Computed values

InGa2As3 (Cmc21, no. 36) | PBEsol | ΔE_f: -0.25 eV per atom